Simulation summary

Task: estimate the GGA-PBEsol result for bromine replacing sulfur in a sheet of gallium(II) sulfide (1/18 substitution) (remark: doubtful: the moment doesn't fit the electron count, so bands are partly filled on this k-mesh).
Answer: net spin magnetic moment per cell 0.556 μ_B and largest local spin magnetic moment μ_spin 0.056 μ_B

Task: estimate the GGA-PBEsol result for a neutral strontium vacancy in Sr2LaRuO6 [R-3, rhombohedral] (30-atom supercell) (remark: not the ground state).
Answer: net spin magnetic moment per cell 7 μ_B and largest local spin magnetic moment μ_spin 1.295 μ_B